At the PW91 level, AuIn in P3m1 shows a near-Fermi-level density of states (DOS, window half-width ≈ 0.2 eV) of 0.415 states/eV per atom and a mean Fermi speed of 8.356 10⁵ m/s.

According to RPBE, hexagonal ordered Ba0.5Sr0.5TiS3 in P-6m2 (remark: doubtful) has a near-Fermi-level density of states (DOS, window half-width ≈ 0.2 eV) of 0.206 states/eV per atom.

According to GGA-PBE, trigonal Ta2Ge in P-3m1 has a near-Fermi-level density of states (DOS, window half-width ≈ 0.2 eV) of 0.441 states/eV per atom and a mean Fermi speed of 3.716 10⁵ m/s.

According to GGA-PBEsol, hexagonal CaPd5 in P6/mmm ((0001) plane strained biaxially by +1.6%) has a near-Fermi-level density of states (DOS, window half-width ≈ 0.2 eV) of 0.859 states/eV per atom, a strain energy per atom of 5.902 meV atom⁻¹ and a mean biaxial stress (tension positive) of 3.346 GPa.

According to GGA-PBE, tetragonal ordered Mo0.5W0.5CrN in P4mm has a near-Fermi-level density of states (DOS, window half-width ≈ 0.2 eV) of 0.528 states/eV per atom.

According to WC, rhombohedral PtNi3 in R-3m has a near-Fermi-level density of states (DOS, window half-width ≈ 0.2 eV) of 1.566 states/eV per atom, a mean Fermi speed of 2.734 10⁵ m/s, a degree of spin polarisation around E_F of -77.15 % and a highest spin magnetic moment among all atomic sites of 0.763 μ_B.

At the GGA-PBEsol level, orthorhombic TiHf2VSi4 in Pmmm shows a near-Fermi-level density of states (DOS, window half-width ≈ 0.2 eV) of 0.568 states/eV per atom.

At the GGA-PBEsol level, trigonal NiPtAsI in P3m1 shows a near-Fermi-level density of states (DOS, window half-width ≈ 0.2 eV) of 0.567 states/eV per atom and a mean Fermi speed of 3.730 10⁵ m/s.

According to r²SCAN, rutile NbO2 in P42/mnm has a near-Fermi-level density of states (DOS, window half-width ≈ 0.2 eV) of 0.486 states/eV per atom.

At the rSCAN level, cubic TiOs in Pm-3m (cell parameters taken from HfOs) shows a near-Fermi-level density of states (DOS, window half-width ≈ 0.2 eV) of 0.160 states/eV per atom and a mean Fermi speed of 6.112 10⁵ m/s.

According to r²SCAN+D3(BJ), Au in Fm-3m has a near-Fermi-level density of states (DOS, window half-width ≈ 0.2 eV) of 0.268 states/eV per atom and a mean Fermi speed of 14.33 10⁵ m/s.

According to GGA-PBEsol, tetragonal ordered EuS0.5Te0.5 in P4/mmm (-1% uniaxial strain parallel to [001]) (remark: doubtful) has a near-Fermi-level density of states (DOS, window half-width ≈ 0.2 eV) of 0.069 states/eV per atom and a degree of spin polarisation around E_F of 97.50 %.

According to GGA-PBE, orthorhombic ordered Ta0.5Nb0.5As0.5P0.5 in Imm2 (ε_biax = +1.5% in the (001) plane, all other strains zero) (remark: doubtful: the average over energy may be far from the value at the Fermi level itself, and can even change the other way) has a near-Fermi-level density of states (DOS, window half-width ≈ 0.2 eV) of 0.180 states/eV per atom.

According to GGA-PBEsol, a 2D form of PdTaNbS6 (uniaxial strain of +6% parallel to the shortest primitive vector) has a near-Fermi-level density of states (DOS, window half-width ≈ 0.2 eV) of 0.102 states/eV per atom, a strain energy per atom of 36.17 meV atom⁻¹ and a uniaxial stress (tension positive) of 5.766 N/m.

According to GGA-PBEsol, tetragonal WSi2 in I4/mmm (-1% uniaxial strain parallel to [001]) has a near-Fermi-level density of states (DOS, window half-width ≈ 0.2 eV) of 0.080 states/eV per atom, a strain energy per atom of 2.296 meV atom⁻¹ and a uniaxial stress σ (positive in tension) of -5.465 GPa.

At the LDA (VWN) level, Ti3S2Se4 in P-3m1 shows a near-Fermi-level density of states (DOS, window half-width ≈ 0.2 eV) of 0.309 states/eV per atom.

According to r²SCAN+D3(BJ), orthorhombic YbSi in Cmcm (-0.8% uniaxial strain parallel to [100]) has a near-Fermi-level density of states (DOS, window half-width ≈ 0.2 eV) of 0.326 states/eV per atom, a mean Fermi speed of 3.916 10⁵ m/s, a strain energy per atom of 0.408 meV atom⁻¹ and a uniaxial stress σ (positive in tension) of -0.721 GPa.

According to GGA-PBE, Mn2GaAl2Ge in P4mm has a near-Fermi-level density of states (DOS, window half-width ≈ 0.2 eV) of 0.299 states/eV per atom, a degree of spin polarisation around E_F of -6.54 % and a highest spin magnetic moment among all atomic sites of 2.001 μ_B.

At the r²SCAN level, hexagonal CsC8 in P6/mmm shows a near-Fermi-level density of states (DOS, window half-width ≈ 0.2 eV) of 0.212 states/eV per atom.

According to rev-vdW-DF2, tetragonal Pb2NiN2 in I4/mmm (at 4 GPa) has a near-Fermi-level density of states (DOS, window half-width ≈ 0.2 eV) of 0.814 states/eV per atom.

According to LDA, Mo in Im-3m has a near-Fermi-level density of states (DOS, window half-width ≈ 0.2 eV) of 0.622 states/eV per atom, a mean Fermi speed of 8.179 10⁵ m/s, a shear modulus (VRH average) of 134.0 GPa, a modulus of elasticity (Hill average) of 349.4 GPa, an elastic modulus C11 of 521.4 GPa and an elastic modulus C12 of 185.3 GPa. Measurements on Mo (Im-3m) find a shear modulus of 122 GPa (bcc), a Young's modulus of 343 GPa (298 K, wire), a C11 of 460 GPa (bcc) and a C12 of 176 GPa (single crystal, 293 K, ultrasonic).

At the GGA-PBE level, C54 TiSi2 in Fddd (-1.5% uniaxial strain parallel to [100]) shows a near-Fermi-level density of states (DOS, window half-width ≈ 0.2 eV) of 0.380 states/eV per atom, a strain energy per atom of 3.129 meV atom⁻¹ and a uniaxial stress σ (positive in tension) of -4.548 GPa.

At the r²SCAN+rVV10 level, orthorhombic CrMoN2 in Pmm2 shows a near-Fermi-level density of states (DOS, window half-width ≈ 0.2 eV) of 0.625 states/eV per atom and a mean Fermi speed of 3.525 10⁵ m/s.

At the r²SCAN level, rocksalt TiN (+1% uniaxial strain parallel to [001]) shows a near-Fermi-level density of states (DOS, window half-width ≈ 0.2 eV) of 0.415 states/eV per atom, a mean Fermi speed of 7.191 10⁵ m/s, a strain energy per atom of 1.322 meV atom⁻¹ and a uniaxial stress σ (positive in tension) of 4.980 GPa.

At the LDA level, monoclinic BiSbTe3 in C2/m (remark: doubtful) shows a near-Fermi-level density of states (DOS, window half-width ≈ 0.2 eV) of 0.045 states/eV per atom.

According to r²SCAN, monoclinic Si5C3Ge2 in Cm has a near-Fermi-level density of states (DOS, window half-width ≈ 0.2 eV) of 0.154 states/eV per atom.

According to GGA-PBEsol, hexagonal Pd2Si in P63/mmc has a near-Fermi-level density of states (DOS, window half-width ≈ 0.2 eV) of 0.465 states/eV per atom.

According to GGA-PBE, Zr3AlN in Cmcm (-0.5% biaxial strain in the (001) plane) has a near-Fermi-level density of states (DOS, window half-width ≈ 0.2 eV) of 0.601 states/eV per atom, a strain energy per atom of 0.835 meV atom⁻¹ and a mean biaxial stress (tension positive) of -1.381 GPa.

At the GGA-PBEsol level, MnCoPd3Ni3 in P-4m2 shows a near-Fermi-level density of states (DOS, window half-width ≈ 0.2 eV) of 1.140 states/eV per atom, a degree of spin polarisation around E_F of -63.03 % and a highest spin magnetic moment among all atomic sites of 3.484 μ_B.

At the PW91 level, a sheet of TaNbS4 shows a near-Fermi-level density of states (DOS, window half-width ≈ 0.2 eV) of 0.740 states/eV per atom.

According to GGA-PBEsol, Lu2Ni2In in P4/mbm has a near-Fermi-level density of states (DOS, window half-width ≈ 0.2 eV) of 0.635 states/eV per atom.

At the r²SCAN level, cubic Mg3Pd3As4 in P-43m (+1.6% uniaxial strain parallel to [111]) shows a near-Fermi-level density of states (DOS, window half-width ≈ 0.2 eV) of 0.521 states/eV per atom.